Simulation summary

r2SCAN+rVV10 run on lead tin telluride Pb3SnTe4 (space group P4/mmm), neutral vacancy on the Te sublattice (V_{Te}) finished: total magnetic moment change ΔM upon vacancy formation = 0.00 μ_B
r2SCAN meta-GGA run on La-Au-Zn compound LaAu3Zn2 (space group P6/mmm), neutral vacancy on the Zn sublattice (V_{Zn}) finished: total magnetic moment change ΔM upon vacancy formation = 0.00 μ_B
r2SCAN meta-GGA run on H-phase Ti2AlC, neutral vacancy on the Al sublattice (V_{Al}) finished: total magnetic moment change ΔM upon vacancy formation = 0.00 μ_B
r2SCAN meta-GGA run on Ag2HgGeTeSe3 (space group Cm), neutral vacancy on the Ag sublattice (V_{Ag}) finished: total magnetic moment change ΔM upon vacancy formation = 0.00 μ_B
r2SCAN meta-GGA run on barium niobium vanadium oxide Ba2NbVO6 (space group I4/mmm), neutral vacancy on the O sublattice (v_{O}) finished: total magnetic moment change ΔM upon vacancy formation = 0.71 μ_B
r2SCAN+rVV10 run on Y4SiTe3 (space group Cmmm), neutral vacancy on the Te sublattice (V_{Te}) finished: total magnetic moment change ΔM upon vacancy formation = 0.00 μ_B
r2SCAN meta-GGA run on KPrPdO3 (space group C2/m), neutral O vacancy (remark: 4f moments left out) finished: total magnetic moment change ΔM upon vacancy formation = 0.00 μ_B
r2SCAN meta-GGA run on zirconium tin oxide Zr3SnO8 (space group P-1), neutral vacancy on the O sublattice (V_{O}) finished: total magnetic moment change ΔM upon vacancy formation = 0.00 μ_B
r2SCAN+rVV10 run on ZnInAsSe (space group R3m), neutral vacancy on the In sublattice (V_{In}) finished: total magnetic moment change ΔM upon vacancy formation = 0.00 μ_B
r2SCAN+rVV10 run on Na2WTe4O12 (space group C2/c), neutral vacancy on the Te sublattice (V_{Te}) finished: total magnetic moment change ΔM upon vacancy formation = 0.00 μ_B
r2SCAN+rVV10 run on chalcopyrite AgGaSe2 (space group I-42d), neutral Ag vacancy finished: total magnetic moment change ΔM upon vacancy formation = 0.00 μ_B
r2SCAN+U run on distorted infinite-layer CaFeO2, neutral vacancy on the Fe sublattice (V_{Fe}) finished: total magnetic moment change ΔM upon vacancy formation = 2 μ_B
r2SCAN+rVV10 run on NaTlO2 (space group R-3m), neutral O vacancy finished: total magnetic moment change ΔM upon vacancy formation = 0.00 μ_B
r2SCAN meta-GGA run on Fe3Co (space group P4/mmm), neutral Co vacancy finished: total magnetic moment change ΔM upon vacancy formation = -1.64 μ_B
r2SCAN+U run on hafnium vanadium oxide HfV2O7 (space group Pa-3), neutral vacancy on the O sublattice (v_{O}) finished: total magnetic moment change ΔM upon vacancy formation = 2 μ_B
r2SCAN+rVV10 run on CdIn3AsTe4 (space group P1), neutral vacancy on the Te sublattice (V_{Te}) finished: total magnetic moment change ΔM upon vacancy formation = 0.00 μ_B
r2SCAN meta-GGA run on stannite-type Cu2HgSnTe4, neutral vacancy on the Cu sublattice (V_{Cu}) finished: total magnetic moment change ΔM upon vacancy formation = 0.00 μ_B
r2SCAN+rVV10 run on Na2AgSc3Se6 (space group P-31m), neutral Ag vacancy finished: total magnetic moment change ΔM upon vacancy formation = 0.00 μ_B
r2SCAN meta-GGA run on Nb4AlC3 MAX phase, neutral vacancy on the Al sublattice (V_{Al}) finished: total magnetic moment change ΔM upon vacancy formation = 0.00 μ_B
r2SCAN meta-GGA run on AgSbTe (space group Pnma), neutral vacancy on the Ag sublattice (V_{Ag}) finished: total magnetic moment change ΔM upon vacancy formation = 0.00 μ_B
r2SCAN meta-GGA run on ilmenite-type ZnTiO3 (space group R-3), neutral Zn vacancy finished: total magnetic moment change ΔM upon vacancy formation = 0.00 μ_B
r2SCAN meta-GGA run on chromium zinc gallium carbide Cr4ZnGaC2 (space group P-6m2), neutral vacancy on the Ga sublattice (V_{Ga}) finished: total magnetic moment change ΔM upon vacancy formation = -2.56 μ_B
r2SCAN meta-GGA run on Ag4HgGe2S7 (space group Cc), neutral Ag vacancy finished: total magnetic moment change ΔM upon vacancy formation = 0.00 μ_B
r2SCAN meta-GGA run on GaAl4Sb5 (space group Imm2), neutral Al vacancy finished: total magnetic moment change ΔM upon vacancy formation = 0.00 μ_B